rhombohedral Sb2Se2Te [R-3m] was studied in TPSSh, where its calculated smallest direct gap equals 0.871 eV. pyrite-type silicon diphosphide was studied in HSE06, where its calculated band gap equals 0.00 eV. Experimentally, SiP2 (phase not stated) has a band gap of 2.0 eV. Within r²SCAN, tetragonal PbFeBa2S6 [P4/mmm] is found to have a magnetic moment of 0.40 μB per atom. W2Ir3Zn [P4/mmm] was studied in MACE-MPA-0 (machine-learned potential), where its volume equals 14.8 Å³ per atom. Rh3ReAs4 [Pm] (+2% biaxial strain in the (001) plane) was studied in HSEsol, where its volume equals 15.3 Å³ per atom. Within PBEsol, Mg3Cd2HgSe6 [P3m1] (at 2 GPa) is found to have a calculated smallest direct gap of 0.810 eV. Within r²SCAN, Na2LiNiH6 [Fm-3m] (at 9 GPa) is found to have a density of states within about 0.2 eV of the Fermi level of 0.257 states/eV per atom. W3Cr3C2N4 [P3m1] was studied in WC (remark: doubtful: it includes the strain energy of another functional's geometry), where its formation energy equals -0.09 eV per atom. Within HSE06, Sr3MgFe2O9 [P-3m1] (on the lattice of Ba3MgFe2O9) is found to have a calculated smallest direct gap of 1.349 eV and a largest spin moment on one atom of 2.892 μB. Within r²SCAN, Rh2O3(II)-type ferric oxide [Pbcn] is found to have a longest distance from Fe to its first shell of neighbours of 2.160 Å. α-B [R-3m] (+1.6% uniaxial strain along [11-20], other dimensions held) was studied in HSE03, where its calculated smallest direct gap equals 2.408 eV and its hole mass (harmonic mean over directions) equals 0.280 m_e. Experiment gives B (amorphous) a smallest direct gap of 2.08 eV (298 K, onset of direct absorption, tentative assignment, 0.37 um film, optical absorption). Experiment gives unstrained B (β-rhombohedral, R-3m) a hole mass of 1.8 m_e. Ca2NiAu3Ga4 [P-4m2] (+1.2% biaxial strain in the (100) plane) was studied in r²SCAN+rVV10 (remark: doubtful), where its energy relative to the unstrained cell equals 2.216 meV/atom. Within PBEsol, orthorhombic PbMgS2 [Pmc21] is found to have a volume of 26.7 Å³ per atom. tetragonal ordered Rb0.5K0.5P3 [P4/nbm] was studied in GW (G₀W₀@r²SCAN), where its calculated band gap equals 2.77 eV. monoclinic ordered CdSe0.75Te0.25 [Cm] was studied in HSE06@PBE, where its calculated band gap equals 1.10 eV. Within r²SCAN+SOC, monoclinic RhK3ClF5 [Cm] is found to have a formation energy of -2.43 eV per atom.